Calculated properties

Task: estimate the ωB97M-V//r²SCAN+rVV10 result for the reaction In* + 3 F* + 3 H(Me2amd)(g) → In vacancy + In(Me2amd)3(g) + 3 HF(g) (Me2amd = N,N'-dimethylacetamidinate) at a top In atom (originally bonded to 6 F) on InF3(01-12) (1.17 nm² cell) (remark: r2SCAN+rVV10 missed its lab check on which materials etch).
Answer: overall reaction energy per removed atom 4.29 eV

Task: estimate the rev-vdW-DF2 result for adsorbed cyclo-C(CH2)CHCHCHCHCH on the (110) surface of molybdenum (remark: this method missed its lab check).
Answer: formation energy relative to CH4(g) and H2(g) 4.23 eV

Q: What does HSE06 ΔSCF on r²SCAN+rVV10 geometries give for a Ta atom (bonded to 5 N) of intact adsorbed Ta(NMe2)5 on bare Si(100) slab with p(2×2) dimer buckling (areal coverage of 0.85 per square nanometer) (remark: its lab check passed, but had no case like this; partly dissociated, with a bond stretched by over 18%; its calibration, in a metal, may not carry over; at best metastable, as a reacted form is lower; less sure, as electrons probably drifted into a level that the hole pulls down; less sure for a transition metal in a compound)?
A: The BE(Ta 4f7/2) relative to E_vac of the surface prior to adsorption (single-line experimental calibration) is 30.90 eV.

Q: What does r²SCAN ΔSCF on r²SCAN+rVV10 geometries give for a C atom (in a molecule with no bond to the surface; bonded to H, O and C) of intact adsorbed benzaldehyde on amorphous SiO2 bearing 4.1 OH groups per square nanometer (areal coverage of 0.69 per square nanometer) (remark: not checked against measurements; one small patch, and a learned potential made the glass; the surface is metastable, as it has a lower form; at best metastable, as a reacted form is lower)?
A: The core-level C 1s binding-energy shift (relative to C bonded to H, O and C in gaseous benzaldehyde) is 0.19 eV, the initial-state part of the C 1s shift (relative to C bonded to H, O and C in gaseous benzaldehyde) is 1.24 eV and the final-state (screening) part of the C 1s shift (relative to C bonded to H, O and C in gaseous benzaldehyde) is -1.05 eV.

Task: estimate the r²SCAN on r²SCAN+rVV10 geometries result for the reaction Si-Si + H2O → Si-OH + H-Si of one molecule with one Si-Si bond in amorphous SiOₓ with x = 1.5 (modelled as Si44O66) (at one 2.41 Å bond picked for a low transition state, with the attacked Si bonded to 2 O and 2 Si, and the leaving Si to 4 Si at angles of 97°, 118° and 121° to the bond) (remark: barely checked against measurements; the glass is a bond-switching model; probably about 0.2 eV too low, to judge by coupled cluster on molecules).
Answer: TS energy (relative to the isolated molecule and bare glass) 1.35 eV and activation energy relative to the molecule's lowest-energy state next to the bond 1.22 eV

Task: estimate the rev-vdW-DF2 result for CH3NH2 adsorbed on the Al-terminated RuAl(100) surface (remark: the program warned about an electronic state).
Answer: shortest adsorbate-to-substrate N–Al bond distance 2.09 angstrom, d(C–H) in the adsorbate 1.10 angstrom, d(C–N) in the adsorbate 1.48 angstrom and d(N–H) in the adsorbate 1.03 angstrom

Task: estimate the RPBE//rev-vdW-DF2 result for breakdown of Ru(PF2)(PF3) already adsorbed on ruthenium (0001) into Ru(PF3)* and PF2* (remark: this method puts whole depositions too far uphill; a bond is so stretched that an adsorbate may be little more than its pieces; a ligand is bound by another atom than usual).
Answer: reaction energy relative to isolated adsorbed species, without coadsorbate interactions -0.02 eV

Q: What does DFT-HSE06 give for Mg on Si's site in 4H-SiC in P63mc (4H polytype, charge +1, spin 3/2, on the quasi-cubic site of Si, about C3v symmetry, nucleus: Si with 4 C at 1.86 to 1.90 Å, 1.86 Å from the atom with the most spin, mean of 6 alike)?
A: The Voronoi spin population of the atom is 0.004 electrons, the s contribution to the site's PAW-sphere spin magnetisation is -0.003 electrons, the net p-electron spin within the atom's projector augmented-wave sphere is -0.005 electrons and the integrated d spin density inside the atomic PAW sphere is 0.009 electrons.

Q: What does one-shot HSE06 on r²SCAN+rVV10 orbitals and geometries give for a vacuum-separated HfO2 (-111) slab containing 6 cation layers and constructed from the monoclinic structure (space group P21/c) (bare, doped with 2 N for O and 1 O vacancy per 44 Å² cell, dopants in the outermost cation layer) (remark: not checked against measurements)?
A: The energy to dissolve nitrogen, consuming NH3 and producing H2O is 2.560 eV per N.

Q: What does PBEsol + transition-state theory with r²SCAN vibrations give for Si_i in Hf2Si in I4/mcm (remark: the same calculation in r2SCAN missed its lab check on diffusion in compounds; a lower path may exist)?
A: The log10 of the basal-plane defect diffusion coefficient in cm²/s at 300 °C is -16.2.

Q: What does scalar-relativistic CCSD(T) give for an isolated neutral Rh–Cs atom pair (energies in the center-of-mass system, classical scattering by the repulsive branch of the lowest state identified) (remark: not checked against measurements; less sure, as one determinant describes the pair poorly)?
A: The cross section for momentum transfer at an energy of 300 eV is 3.53 Å², the cross section for momentum transfer at an energy of 1000 eV is 2.01 Å² and the cross section for momentum transfer at an energy of 3000 eV is 1.09 Å².

Task: estimate the r²SCAN on HSE06 geometries result for V_Ga in cubic GaAs (charge -2, spin 1/2, about C3v symmetry, nucleus: As with 3 Ga at 2.43 to 2.44 Å, 3.7 Å from the atom with the most spin, mean of 3 alike) (remark: sensitive to the k-mesh; the isotropic part lacks core polarization; in a test radical the isotropic part was over 25% off the all-electron value).
Answer: isotropic hyperfine coupling to arsenic-75 72.7 MHz and b(⁷⁵As) (anisotropic hf term, A∥ = a + 2b) 9.77 MHz

Q: What does rev-vdW-DF2//r²SCAN+rVV10 give for the reaction ZrBr3* + F* + SiBr4(g) → ZrBr4* + SiFBr3(g) at a top Zr atom (originally bonded to 6 F) on β-ZrF4 (100) surface (simulation cell with a 1.54 nm² cross-section parallel to the surface) (remark: not checked against measurements; a state may be metastable)?
A: The reaction energy for uptake of the ligand is 0.47 eV.

Task: estimate the HSE06 on r²SCAN geometries result for an O atom (bonded to 4 In; 3.57 Å from the defect) at an O vacancy holding one H (charge -1; as H on metal; the missing O was bonded to 1 In and 2 Zn; nearest metals Zn at 1.2 Å, In at 1.9 Å, Zn at 2.1 Å, Ga at 3.1 Å and Zn at 3.7 Å) in low-density amorphous InGaZnO4 (5.53 g/cm³) (remark: such values missed their lab check; a learned potential made the glass; metals trap two of the electrons, and in HSE06 such forms are almost never as stable as charge +1; includes a lasting rearrangement of the glass).
Answer: C_Q (e²qQ/h) of ¹⁷O -3.52 MHz

Q: What does ωB97M-V//ωB97X-D3(BJ) give for ion-pair production in the gas phase (e + InHBr2 → InHBr⁺ + Br⁻ + e) (remark: not checked against measurements)?
A: The thermochemical onset at 0 K is 7.36 eV.

Q: What does PBEsol + non-self-consistent spin-orbit coupling on rescaled r²SCAN geometries give for a freestanding 1.88-nm-thick (110)-oriented thin film of Nb in Im-3m (8 monolayers, 300 K, transport along [1-1-1]) (remark: not checked against measurements)?
A: The ballistic conductance per unit width for a Fermi level shift of -0.2 eV is 36.9 G₀/nm, the ballistic conductance per unit width for a Fermi level shift of -0.1 eV is 35.2 G₀/nm, the ballistic conductance per unit width for a Fermi level shift of +0.1 eV is 33.1 G₀/nm and the ballistic conductance per unit width for a Fermi level shift of +0.2 eV is 31.3 G₀/nm.